Computed values

WMo3O12 [Pm, #6], under biaxial strain of +2.4% in the (001) plane by rVV10 -> lattice parameter a 4.000 angstrom, unit-cell parameter b 3.820 angstrom, c-axis length 13.68 angstrom, density 5.273 g/cm³, mean distance to the closest neighbouring atom 1.790 angstrom, shortest Mo–neighbor distance in the first coordination shell 1.690 angstrom
MgZnO2 [P3m1, #156], under uniaxial strain of -2% in the [0001] direction by DFT (PBEsol) -> lattice parameter a 3.284 angstrom, c-axis length 15.09 angstrom, density 4.300 g/cm³, mean distance to the closest neighbouring atom 1.969 angstrom, shortest O–neighbor distance in the first coordination shell 1.959 angstrom, longest O–X distance (X = first-shell neighbor) 1.990 angstrom
Co3Pt2Cu3 [P-4m2, #115], under uniaxial strain of +1.5% in the [001] direction by DFT (PBEsol) -> lattice parameter a 3.621 angstrom, c-axis length 7.381 angstrom, density 13.00 g/cm³, mean distance to the closest neighbouring atom 2.556 angstrom, shortest Pt–neighbor distance in the first coordination shell 2.552 angstrom, longest Pt–X distance (X = first-shell neighbor) 2.619 angstrom
InB7N8 [Amm2, #38] by rev-vdW-DF2 -> lattice parameter a 2.596 angstrom, unit-cell parameter b 12.82 angstrom, c-axis length 9.373 angstrom, density 3.222 g/cm³, mean distance to the closest neighbouring atom 1.482 angstrom
cobalt digermanide (CoGe2) [Cmce, #64], under uniaxial strain of +0.5% in the [010] direction by DFT (PBEsol) -> lattice parameter a 10.75 angstrom, unit-cell parameter b 5.625 angstrom, c-axis length 5.594 angstrom, density 8.021 g/cm³, mean distance to the closest neighbouring atom 2.445 angstrom, shortest Co–neighbor distance in the first coordination shell 2.439 angstrom; vs experiment: unstrained CoGe2 (face-centered orthorhombic): density = 7.5 g/cm³
Zn2SeS [P-4m2, #115], under biaxial strain of +1% in the (001) plane by DFT (PBEsol) -> lattice parameter a 3.927 angstrom, c-axis length 5.430 angstrom, density 4.795 g/cm³, mean distance to the closest neighbouring atom 2.367 angstrom, shortest Se–neighbor distance in the first coordination shell 2.429 angstrom, longest Se–X distance (X = first-shell neighbor) 2.429 angstrom
CrMoN2 [P-3m1, #164], under biaxial strain of +2.4% in the (0001) plane by DFT (PBE) (remark: doubtful) -> lattice parameter a 2.864 angstrom, c-axis length 5.331 angstrom, density 7.715 g/cm³, mean distance to the closest neighbouring atom 2.096 angstrom, shortest N–neighbor distance in the first coordination shell 2.067 angstrom, longest N–X distance (X = first-shell neighbor) 2.184 angstrom
SiO2 [Fd-3m] by DFT (PBE) -> lattice parameter a 7.461 angstrom, density 1.921 g/cm³, mean distance to the closest neighbouring atom 1.615 angstrom; vs experiment: a = 7.17 Å (β-cristobalite, cubic cell description), density = 2.2 g/cm³ (β-cristobalite)
Pb2ZrTiO6 [Pmm2], started as Pmm2 by DFT (PBEsol) -> lattice parameter a 4.012 angstrom, unit-cell parameter b 7.940 angstrom, c-axis length 4.264 angstrom, density 7.939 g/cm³, mean distance to the closest neighbouring atom 2.036 angstrom, minimum pair distance r_min around Pb sites 2.475 angstrom
Mn2P2S3Se3 [Cm, #8], under biaxial strain of -1% in the (001) plane by rev-vdW-DF2 -> lattice parameter a 6.103 angstrom, unit-cell parameter b 10.58 angstrom, c-axis length 6.902 angstrom, density 3.940 g/cm³, mean distance to the closest neighbouring atom 2.197 angstrom, shortest P–neighbor distance in the first coordination shell 2.045 angstrom
MgZn6O7 [Cm], +1.5% biaxial strain in the (001) plane by DFT (PBE) -> lattice parameter a 11.01 angstrom, unit-cell parameter b 3.325 angstrom, c-axis length 9.586 angstrom, density 5.021 g/cm³, mean distance to the closest neighbouring atom 2.004 angstrom, shortest O–neighbor distance in the first coordination shell 1.990 angstrom
PtPdSi2 [P21/m, #11], under biaxial strain of -2% in the (010) plane by DFT (PBEsol) -> lattice parameter a 5.432 angstrom, unit-cell parameter b 3.642 angstrom, c-axis length 5.859 angstrom, density 10.25 g/cm³, mean distance to the closest neighbouring atom 2.409 angstrom, shortest Pd–neighbor distance in the first coordination shell 2.405 angstrom
orthorhombic bismuth nickelate, under biaxial strain of +1% in the (001) plane by DFT-LDA -> lattice parameter a 5.482 angstrom, unit-cell parameter b 7.525 angstrom, c-axis length 5.220 angstrom, density 9.738 g/cm³, mean distance to the closest neighbouring atom 2.007 angstrom, shortest Bi–neighbor distance in the first coordination shell 2.298 angstrom
MoTe4Br [P-1] by r2SCAN+D3(BJ) -> lattice parameter a 6.845 angstrom, unit-cell parameter b 7.875 angstrom, c-axis length 7.925 angstrom, density 6.248 g/cm³, mean distance to the closest neighbouring atom 2.757 angstrom, shortest Br–neighbor distance in the first coordination shell 2.959 angstrom
SrTiO3 [Imma], -1% uniaxial strain along [100] by DFT (PBEsol) -> lattice parameter a 5.453 angstrom, unit-cell parameter b 7.794 angstrom, c-axis length 5.538 angstrom, density 5.178 g/cm³, mean distance to the closest neighbouring atom 2.077 angstrom, shortest Ti–neighbor distance in the first coordination shell 1.948 angstrom; vs experiment: unstrained SrTiO3 (Pm-3m): density = 5.13 g/cm³ (specific gravity)
wurtzite zinc sulphide by DFT (PBE) -> lattice parameter a 3.845 angstrom, c-axis length 6.306 angstrom, density 4.008 g/cm³, mean distance to the closest neighbouring atom 2.357 angstrom; vs experiment: a = 3.823, c = 6.261 Å (hexagonal, 299 K), density = 4.09 g/cm³ (wurtzite 2H, X-ray density)